First-principles data

1. CaCdZnS3 [P3m1, trigonal]: PBE lattice parameter along the a axis 4.144 Å, lattice parameter c 10.35 Å, volumetric mass density 3.387 g/cm3, average nearest-neighbor distance ⟨dNN⟩ 2.487 Å, minimum first-shell coordination distance d_min of Cd 2.552 Å, longest Cd bond length in the first coordination shell 2.553 Å
2. B4 magnesium oxide: PBE heat of formation -2.66 eV per atom [measured: MgO (Fm-3m): formation enthalpy = -601.7 kJ/mol (298.15 K, coarse-grained)]
3. WSeTe [P-6m2, hexagonal], under biaxial strain of +2% in the (0001) plane: GLLB-SC me* 0.43 m₀
4. sodium niobate [R3m, rhombohedral], shear strain of +6.75% between the [1-100] and [11-20] directions: PBEsol (remark: doubtful: the cells may differ in a second way, such as a distortion that only some of them made, so their differences needn't come from the stated change) average nearest-neighbor distance ⟨dNN⟩ 2.001 Å, minimum first-shell coordination distance d_min of Nb 1.855 Å, longest Nb bond length in the first coordination shell 2.181 Å